compound & space group & case & functional & remark & result & measured \\
\hline
Hf4Te3Se & C2 & - & RPA@r²SCAN & - & excess enthalpy over a mechanical mixture of I41md HfSe and I41md HfTe 44.39 meV atom⁻¹ & - \\
Sn2S3 & C2/m & - & LDA & - & lowest zone-center optical phonon frequency (negative if imaginary) 61.62 cm^-1 & - \\
NbW$_{2}$TiC$_{4}$ & Pmm2 & - & MACE-MPA-0 (machine-learned potential) & - & volume per atom 11 Å³ per atom & - \\
Bi$_{3}$Hf$_{2}$Cu & P-4m2 & - & PBEsol & - & elastic modulus C$_{33}$ 155.2 GPa; elastic modulus C$_{44}$ 40.31 GPa; Poisson's ratio (Hill) 0.294; longitudinal wave velocity of the polycrystalline aggregate 3.443 km s⁻¹; polycrystalline shear wave velocity 1.861 km s⁻¹; elastic-constant Debye temperature T$_{D}$ 217.9 K & - \\
Ca$_{2}$SrRa$_{3}$Se$_{3}$Te$_{3}$ & Cm & - & HSE06 & doubtful: it includes the strain energy of another functional's geometry & excess enthalpy over a mechanical mixture of R3m RaSrSeTe and R3m RaCaSeTe 3.454 meV atom⁻¹ & - \\
TaHfLuO$_{6}$ & P4$_{2}$nm & - & HSE06 & - & computed VBM–CBM gap 5.2 eV & - \\
Fe2Si & P-3m1 & +1.5% shear strain between [0001] and [11-20] & PBEsol & - & lowest zone-center optical phonon frequency (negative if imaginary) 222.3 cm^-1 & - \\
Al$_{2}$Mo$_{3}$Ta$_{3}$C$_{4}$ & P-3m1 & - & LDA+SOC & - & near-Fermi-level density of states (DOS, window half-width ≈ 0.4 eV) 0.481 states/eV per atom & - \\
BaNa$_{2}$SiTe$_{4}$ & I-42m & - & PBEsol & doubtful & static dielectric constant ε$_{0}$ 14 & - \\
AlInSc$_{2}$N$_{4}$ & P4mm & - & BEEF-vdW & - & volume per atom 11 Å³ per atom & - \\
Ni2AuPb & Fm-3m & - & PBEsol & without LO-TO splitting & top zone-centre optical mode 177 cm^-1 & - \\
Cs3RbLi2P2 & Pm & +3% uniaxial strain along [100], other dimensions held & r²SCAN & - & mean nearest-neighbour (NN) spacing 3.056 Å; shortest Cs–neighbor distance in the first coordination shell 3.672 Å; maximum first-shell bond length around cesium 4.552 Å & - \\
ullmannite-type IrSbSe & - & - & HSE06 & - & computed VBM–CBM gap 1.9 eV & - \\
SnO$_{2}$ & P1 & - & r²SCAN & - & computed minimum vertical band gap 2.942 eV & SnO2 (rutile, P42/mnm): band gap = 3.54 eV (298 K, direct) \\
AgAu$_{3}$Ti$_{2}$ & P4mm & in the Sc$_{2}$Au$_{3}$Ag lattice & LDA & - & near-Fermi-level density of states (DOS, window half-width ≈ 0.2 eV) 0.838 states/eV per atom; degree of spin polarisation around E$_{F}$ 15.86 %; largest single-site spin moment (m$_{max}$) 0.243 Bohr magnetons & - \\
Mo$_{5}$V$_{3}$ & P4/mmm & -0.5% isotropic strain within the (001) plane & r²SCAN & - & unit-cell edge length a 3.068 Å; cell parameter along the c axis 12.36 Å; D$_{calc}$ 9.026 g/cm^3; mean nearest-neighbour (NN) spacing 2.658 Å; shortest V–neighbor distance in the first coordination shell 2.649 Å; maximum first-shell bond length around vanadium 2.666 Å & - \\
AlIn$_{2}$Zr & I-4m2 & - & SevenNet-0 (machine-learned potential) & - & elastic modulus C$_{11}$ 96.52 GPa; elastic modulus C$_{12}$ 99.70 GPa; elastic modulus C$_{13}$ 54.20 GPa; elastic modulus C$_{33}$ 122.7 GPa; elastic modulus C$_{44}$ 17.34 GPa & - \\
ZrIrCuAl & F-43m & - & SevenNet-l3i5 (machine-learned potential) & - & elastic modulus C$_{11}$ 173.3 GPa; elastic modulus C$_{12}$ 185.1 GPa; elastic modulus C$_{44}$ 4.54 GPa & - \\
PbSrF$_{6}$ & R-3 & in the BaPbF$_{6}$ lattice & r²SCAN & - & orientationally averaged electronic relative permittivity ε$_{r}$,∞ 2.475; n$_{∞}$ (orientational average) 1.573; birefringence n$_{∥}$ − n$_{⊥}$ relative to the optic axis 0.068 & - \\
Rb2LaBiSe4 & P2/m & - & r²SCAN & - & unit-cell edge length a 7.603 Å; b-axis length 4.397 Å; cell parameter along the c axis 8.364 Å; D$_{calc}$ 5.202 g/cm^3; mean nearest-neighbour (NN) spacing 3.113 Å; β (conventional cell) 107.7 deg & - \\
Zn$_{5}$MgS$_{3}$Se$_{3}$ & P3m1 & -1.2% isotropic strain within the (0001) plane & r²SCAN+D3(BJ)-ATM & - & computed minimum vertical band gap 2.242 eV & - \\
Pt$_{3}$CoO$_{6}$ & Cmmm & at 4 GPa & HSE06 & not the ground state; without LO-TO splitting & top zone-centre optical mode 792 cm^-1 & - \\
InTlCaBr$_{3}$Cl & Cm & - & PET-OMAD-S (machine-learned potential) & - & volume per atom 33 Å³ per atom & - \\
Zn$_{2}$Au$_{3}$ & Immm & - & LDA (VWN) & - & near-Fermi-level density of states (DOS, window half-width ≈ 0.2 eV) 0.246 states/eV per atom & - \\
Pd$_{4}$Ti & I4/m & in the CrPd$_{4}$ lattice & r²SCAN & - & mean nearest-neighbour (NN) spacing 2.742 Å; average distance from the Ti site to its 12 nearest neighbors 2.754 Å & - \\
MoW$_{2}$GeC$_{4}$ & P3m1 & - & HSE06 & - & near-Fermi-level density of states (DOS, window half-width ≈ 0.2 eV) 0.341 states/eV per atom & - \\
Al2NP & R3m & - & r²SCAN0 & - & computed VBM–CBM gap 1.3 eV & - \\
RuGe2 & I4/mcm & - & HSE06 & - & bulk modulus B 180 GPa & - \\
SnZr$_{4}$Ge & Imma & - & HISS & - & computed VBM–CBM gap 0.0 eV & - \\
GeSi3 & R3m & - & vdW-DF3-opt1 & - & computed minimum vertical band gap 1.053 eV & - \\
Pt$_{2}$Si$_{3}$ & P6$_{3}$/mmc & - & HSEsol & - & computed VBM–CBM gap 0.0 eV & - \\
Au$_{2}$Pt$_{4}$CdMg$_{5}$ & I4/mmm & at 5 GPa & r²SCAN & - & volume per atom 16 Å³ per atom & - \\